Within PET-OMAD-S (machine-learned potential), CaIrGaZn (space group R3m) is found to have an enthalpy of formation of -0.38 eV atom⁻¹.
LaWN3 (space group Cmcm) was studied in optB88-vdW, where its enthalpy of formation equals -1.25 eV atom⁻¹.
Within LDA, MgCaPt2Al2 (space group P-3m1) is found to have an enthalpy of formation of -0.90 eV atom⁻¹.
Within LAK, BaCdO2 (space group P3_121) (remark: doubtful: it includes the strain energy of another functional's geometry) is found to have an enthalpy of formation of -2.08 eV atom⁻¹.
Within PBEsol, BaAs2B2O7 (space group R32) is found to have an enthalpy of formation of -2.19 eV atom⁻¹.
ordered Rb1.25Na0.75S (space group Pm) was studied in PBEsol, where its enthalpy of formation equals -1.02 eV atom⁻¹.
Within PBEsol, YAgSe2 (space group C2/m) is found to have an enthalpy of formation of -1.21 eV atom⁻¹.
Na2MgBrClI2 (space group Immm) was studied in PBEsol, where its enthalpy of formation equals -1.48 eV atom⁻¹.
RbPbSbCl6 (space group P312) was studied in vdW-DF3-opt1, where its enthalpy of formation equals -1.38 eV atom⁻¹.
GaVO4 (space group Cmcm) was studied in PBEsol, where its enthalpy of formation equals -2.19 eV atom⁻¹.
ZrGeO4 (space group Cmmm) was studied in PBEsol, where its enthalpy of formation equals -2.54 eV atom⁻¹.
Within r2SCAN+D3(BJ), TaOI3 (space group C2/m) is found to have an enthalpy of formation of -1.47 eV atom⁻¹.